| crystal | space group | system | theory | magnetization M [μB per atom] |
|---|---|---|---|---|
| cubic LaMnO3 | - | under 2 GPa | LDA+U | 0.80 |
| GdGe3Pt | Cmmm, #65 | - | PBE+U | 0.00 |
| AlMnY | P4/nmm, #129 | in the unit cell of YMnSi | GGA-PBEsol | 0.69 |
| FeMnNi6 | P4/mmm, #123 | - | revPBE | 1.25 |
| MnSn | P4/mmm, #123 | - | GGA-PBE | 1.69 |
| Mn2O7Tc2 | I41/amd, #141 | - | r2SCAN meta-GGA | 0.00 |
| CoTi | Pm-3m, #221 | (001) biaxial strain, ε_∥ = +1.5%, ε_⊥ = 0 | GGA-PBEsol | 0.40 |
| GdNi8Si3 | C2/c, #15 | - | PBE+U | 0.59 |
| VSnS4 | Cmmm | at 3 GPa | GGA-PBEsol | 0.17 |
| GdOPZn | R-3m, #166 | -0.5% [1-100] uniaxial strain | GGA-PBEsol | 1.75 |
| CdGeMn2O5 | P4/nmm, #129 | - | PBE+U | 0.00 |
| γ-HMnO2 | P21/c | at 4 GPa | WC | 0.00 |